hexagonal Ga2La (space group P6/mmm, hexagonal) by AM05 => calculated band gap 0.00 eV; vs observed: band gap 0 eV (a metal, no gap)
Cr2NiPt5 (space group I4/mmm) by r²SCAN+rVV10 => volume 14.1 Å³/atom
monoclinic MnO4Pd (space group C2/m, monoclinic) by HSE06+D3(BJ) => calculated band gap 2.58 eV
monoclinic AsBi2PSc4 (space group P2/m, monoclinic), (010) in-plane biaxial strain of -1% by OFR2 => density of states within about 0.2 eV of the Fermi level 0.233 states/eV per atom, energy relative to the unstrained cell 2.154 meV/atom, mean in-plane stress, positive in tension -1.546 GPa
triclinic C9H8BrNO (space group P-1, triclinic), pressurized to 8 GPa by HSE06+BSE => binding energy of the lowest direct exciton 1.402 eV
trigonal InLaO6Pt (space group P312, trigonal) by optB88-vdW => volume 14.7 Å³/atom
hexagonal In2IrMg4Ni (space group P-6m2, hexagonal), constrained to the Mg4IrPtIn2 lattice by vdW-DF3-opt1 => density of states within about 0.2 eV of the Fermi level 0.549 states/eV per atom
MgPd4O8 (space group R-3m), +3.6% shear strain between [11-20] and [1-100] by HSE06 => energy relative to the unstrained cell -83.87 meV/atom, shear stress -2.660 GPa
hexagonal N2WZr (space group P-6, hexagonal), (0001) in-plane biaxial strain of -1% by r2SCAN => lattice constant a 5.220 Å, lattice constant c 5.894 Å, density 10.85 g/cm³, mean distance to the nearest neighbour 2.092 Å, shortest distance from W to its first shell of neighbours 1.995 Å, longest distance from W to its first shell of neighbours 2.149 Å
hexagonal BaCo2Ge (space group P63/mmc, hexagonal), pressurized to 6 GPa by LDA (remark: doubtful) => net moment 0.15 μB/atom
rhombohedral AuPd2W (space group R-3m, rhombohedral) by PBEsol => calculated band gap 0.00 eV
famatinite Cu3S4Sb (space group I-42m, tetragonal), +1% uniaxial deformation along [001], cell otherwise fixed by HSE06 (remark: doubtful) => calculated smallest direct gap 0.449 eV; vs observed: unstrained Cu3S4Sb (famatinite, I-42m): band gap 0.74 eV (298 K)